Q: What does r²SCAN give for AsPd₂ in Amm2?
A: The interband part of Im ε(ω) at a photon energy of 0.5 eV is 31, the interband part of Im ε(ω) at a photon energy of 0.75 eV is 25, the interband part of Im ε(ω) at a photon energy of 1 eV is 29, the interband part of Im ε(ω) at a photon energy of 1.25 eV is 29, the interband part of Im ε(ω) at a photon energy of 1.5 eV is 29 and the interband part of Im ε(ω) at a photon energy of 2 eV is 17.

Q: What does r²SCAN give for BiNi₄Sb₁₂ in Im3̄?
A: The computed band-gap energy (incl. SOC) is 0.00 eV.